Crystal & Space group & Case & Method & Result \\
\hline
AuSn$_{2}$ & #58 & +4.5% equibiaxial strain in (010) & r2SCAN & frequency of the lowest Γ-point optical mode (negative values denote imaginary frequencies) 39.87 cm^-1 \\
H4SnNBr3 & R3 & - & sX-LDA & calculated E$_{gap}$ 1.42 eV \\
MgGa$_{2}$Te$_{3}$Se & #1 & - & PBEsol & Hill-averaged shear modulus G$_{H}$ 16.10 GPa; E$_{VRH}$ 40.98 GPa; frequency of the highest optical mode at Γ in the computed cell 269.2 cm^-1; mixing enthalpy with respect to I$\bar{4}$ MgGa$_{2}$Te$_{4}$ and I$\bar{4}$ MgGa$_{2}$Se$_{4}$ 7.136 meV atom⁻¹; Poisson's ratio from the Hill-averaged bulk and shear moduli 0.273; longitudinal sound speed in the polycrystalline material 3.217 km s⁻¹ \\
NbW$_{3}$ & #71 & at 2 GPa & r2SCAN & length of lattice vector a 3.186 Å; cell length b 4.510 Å; length of lattice vector c 9.032 Å; mass density 16.49 g/cm3; average nearest-neighbor distance 2.748 Å; min. W–1NN distance 2.744 Å \\
W$_{3}$Cr & #223 & - & LDA & E$_{form}$ 0.11 eV per atom \\
NaLiCdO$_{2}$ & #156 & -3% equibiaxial strain in (11$\bar{2}$0) & HSE06 & calculated E$_{gap}$ 2.52 eV \\
Li$_{2}$B & #166 & lattice parameters set to Mg$_{2}$B values & r2SCAN+D3(BJ) & density of states within about 0.2 eV of the Fermi energy 0.245 states/eV per atom; unscreened plasma energy averaged over polarisation directions 4.990 eV; ab-plane unscreened plasma frequency 5.645 eV; intraband plasma energy for polarisation parallel to the c axis 3.312 eV; ρ × λ (directional average) 15.25 10⁻¹⁶ Ω m²; basal-plane ρλ 12.16 10⁻¹⁶ Ω m² \\
SnGe3C2 & P3m1 & - & LDA & frequency of the lowest Γ-point optical mode (negative values denote imaginary frequencies) 70.87 cm^-1 \\
SrMgLa$_{2}$ & #225 & - & MS-PBEl & density of states within about 0.2 eV of the Fermi energy 0.981 states/eV per atom; average Fermi velocity 3.491 10⁵ m/s \\
Cu$_{3}$SbTe$_{4}$ & #121 & - & LDA & V/N 26.5 Å³ per atom \\
ordered Sc$_{0.6}$Al$_{0.4}$N & #12 & - & PET-MAD-S 1.6 (machine-learned potential) & Hill-averaged shear modulus G$_{H}$ 169.4 GPa; E$_{VRH}$ 401.3 GPa; Poisson's ratio from the Hill-averaged bulk and shear moduli 0.184; longitudinal sound speed in the polycrystalline material 10.15 km s⁻¹; aggregate shear-wave velocity V$_{S}$ 6.315 km s⁻¹; Debye temperature Θ$_{D}$ from the average sound velocity 958.0 K \\
ordered InP$_{0.8}$As$_{0.2}$ & #160 & - & PBEsol & bulk modulus K 64 GPa \\
Sc$_{2}$IrCu & #225 & - & PBEsol+SOC & density of states within about 0.2 eV of the Fermi energy 0.580 states/eV per atom \\
MgScIrSn & F-43m & - & PBEsol & electron effective mass 0.29 mₑ \\
BaLaAgO$_{4}$ & #107 & - & r2SCAN+D4 & density of states within about 0.2 eV of the Fermi energy 0.250 states/eV per atom \\
Pb$_{2}$MgS$_{3}$ & #164 & - & HSE06 & calculated smallest valence-to-conduction band gap at the same k-point 1.416 eV \\